Computed values

Calculations on β-cristobalite-type germanium oxide (#122) (uniaxially strained by +2.4% along [001]) with HSE06+BSE yield a binding energy of the lowest zero-momentum exciton of 1.171 eV, a lowest bright exciton energy of 4.813 eV and a n(589 nm) with excitonic effects of 1.698. Measurements on unstrained GeO2 (amorphous) find a refractive index of 1.6.

With PET-OMAD-S (machine-learned potential), we obtain for Mg2CuAlSe4 (#121) a B_0 of 56 GPa.

With r²SCAN+SOC, we obtain for TiRh2In (#225) an average DOS within approximately ±0.2 eV of the Fermi level of 0.852 states/eV per atom and a Fermi velocity averaged over the Fermi surface of 2.658 10⁵ m/s.

Calculations on YLa2Al2 (#65) with GGA-PBEsol yield a ρ of 4.796 g/cm³, an average nearest-neighbor distance ⟨d_NN⟩ of 2.961 Å, a lattice parameter along the a axis of 4.270 Å, a lattice parameter b of 15.40 Å, a c-axis length of 4.430 Å and an average distance from the Y site to its 2 nearest neighbors of 3.101 Å.

Calculations on B3N2As (#119) (pressurized to 5 GPa) with r²SCAN yield a lowest zone-center optical phonon frequency (negative if imaginary) of 274.9 1/cm, an average lattice thermal conductivity at 300 K of 124.7 W/m-K, a κ_ph(300 K) perpendicular to the c axis of 148.8 W/m-K and an average κ_L at 300 K (isotopically pure) of 130.1 W/m-K.

Calculations on ilmenite-type zinc metasilicate with HSE yield a lowest zone-center optical phonon frequency (negative if imaginary) of 144.9 1/cm.

Calculations on CuZrGe (#139) with GGA-PBEsol (remark: doubtful) yield a Drude ħω_p (rms average over x, y and z) of 4.030 eV, an in-plane Drude plasma frequency of 4.200 eV, a Drude plasma frequency for light polarized along c of 3.666 eV and a bulk resistivity × MFP, c direction of 21.56 10⁻¹⁶ Ω m².

Calculations on Ti2TaMo3 (#65) with TM yield an average DOS within approximately ±0.2 eV of the Fermi level of 1.513 states/eV per atom.

Calculations on ZrPtCuSn (F-43m) with rev-vdW-DF2 (remark: doubtful: it includes the strain energy of another functional's geometry) yield an E_f of -0.6 eV atom⁻¹.

With PET-OMat-S (machine-learned potential), we obtain for B2 rhodium aluminide (uniaxially strained by -2% along [110]) (remark: without LO-TO splitting) a highest Γ-point phonon frequency of 293 1/cm.

With GGA-PBEsol, we obtain for Cu3AgCl4 (#121) a hole effective mass (harmonic mean over directions) of 0.628 m0, a VRH shear modulus G of 3.03 GPa, a polycrystalline Young's modulus (Hill) of 8.92 GPa, a c11 of 61.75 GPa and a c12 of 54.41 GPa.

With HSE, we obtain for hcp Al (P63/mmc) (-1.6% uniaxial strain along [0001]) (remark: doubtful: the k-mesh, or the interpolation on it, may be too coarse) an average DOS within approximately ±0.2 eV of the Fermi level of 0.364 states/eV per atom.

Calculations on Na4AlInI6 (#12) with OFR2 yield a V/N of 34 A^3/atom.

Calculations on iron mononitride (FeN) (#139) with HSE03 yield a total magnetic moment per atom of 0.0 μB/atom.

Calculations on CuRh3Al4 (#229) with r²SCAN yield a V/N of 13 A^3/atom.

With r²SCAN, we obtain for FrK3I4 (#65) a lattice parameter along the a axis of 10.42 Å, a lattice parameter b of 14.67 Å, a c-axis length of 5.154 Å, a ρ of 3.574 g/cm³ and an average nearest-neighbor distance ⟨d_NN⟩ of 3.588 Å.